compound & symmetry & case & functional & result \\
\hline
CaMgGe & No. 189 & +1.6% uniaxial strain along [0001] & SOGGA11 & median energy of the optical transitions 2.222 eV; energy relative to the unstrained cell 1.249 meV/atom; uniaxial stress, positive in tension 1.248 GPa \\
CuC2N3 & Cmcm & - & DFT-r2SCAN & median energy of the optical transitions 5.556 eV \\
K₂TlPO₄ & No. 44 & - & DFT-PBEsol & median energy of the optical transitions 8.519 eV \\
CaH2 & P42/mnm & - & DFT-r2SCAN & median energy of the optical transitions 7.072 eV; energy relative to the P63/mmc structure 62.36 meV/atom \\
SeO2 & P42/mbc & +6.75% shear strain between [110] and [001] & rev-vdW-DF2 & median energy of the optical transitions 6.195 eV; energy relative to the unstrained cell 0.877 meV/atom; shear stress 0.363 GPa \\
HfO₂ & No. 205 & on the lattice of PtO2 & DFT-r2SCAN & median energy of the optical transitions 10.23 eV \\
CdZrSi₂O₇ & No. 5 & - & DFT-r2SCAN & median energy of the optical transitions 10.77 eV \\
La₂Si₂O₇ & No. 12 & at 10 GPa & TASK & median energy of the optical transitions 12.98 eV \\